First-principles data

| compound | space group | theory | elastic shear modulus [GPa] | Young's modulus of elasticity [GPa] |
|---|---|---|---|---|
| PdCa17Ba9O27 | P3m1 | GGA-PBEsol | 56 | 141 |
| BaHCl3 | P21/m | r2SCAN+rVV10 | 6 | 15 |
| NpTm2O6 | P42/mnm | r²SCAN | 69 | 182 |
| Ta3WRu | Cmcm | r²SCAN | 124 | 321 |
| GaGeSb | P-3m1 | r2SCAN+rVV10 | 36 | 90 |
| HfZnF6 | R-3 | r²SCAN | 24 | 45 |
| RhZr | Cmcm | r²SCAN | 56 | 152 |
| cubic quadruple perovskite Mn7LaO12 | - | r²SCAN | 81 | 214 |
| CaTiPd6 | P4/mmm | r²SCAN | 51 | 136 |
| Zn4KP3 | R-3m | r²SCAN | 36 | 89 |
| MoMgN2 | P63/mmc | r²SCAN | 202 | 483 |
| NbHoO4 | C2/c | r2SCAN+rVV10 | 69 | 182 |
| RbNaPdSb2 | Cmcm | r2SCAN+rVV10 | 15 | 39 |
| Co5Ga6 | Immm | r²SCAN | 79 | 202 |
| In11PdZn12Ag12Se36 | Cm | r2SCAN+rVV10 | 16 | 45 |
| Co4Ca3Ge4 | I-43m | r²SCAN | 48 | 119 |
| Tm2AlTe | Cmcm | r²SCAN | 42 | 104 |
| CuRh4Sc3 | R-3m | r²SCAN | 53 | 142 |
| Zn6Au6Tb | Immm | r²SCAN | 24 | 68 |
| NbHf4ScSi4 | P4/m | r²SCAN | 101 | 248 |
| HgGd | Pm-3m | r²SCAN | 25 | 67 |
| Be3ZnTe4 | P-43m | r2SCAN+rVV10 | 37 | 91 |
| Nb2Si | I4/mcm | GGA-PBEsol | 106 | 271 |
| BiIn3Te2 | I4/mmm | r2SCAN+rVV10 | 24 | 62 |
| CrTa8Zr7C16 | P-1 | r²SCAN | 205 | 492 |
| quadruple perovskite SmCu3Mn4O12 | Im-3 | r²SCAN | 115 | 297 |
| β′-ZnAg | - | r²SCAN | 26 | 73 |
| Nb2NiAs | P21/m | r²SCAN | 94 | 246 |
| Y3C2 | Fddd | r2SCAN+rVV10 | 59 | 144 |
| CdAg2GeS4 | Pc | r²SCAN | 16 | 43 |
| AgAuS2 | C2/m | r²SCAN | 12 | 33 |
| Ag2Sr3 | R-3 | r²SCAN | 10 | 26 |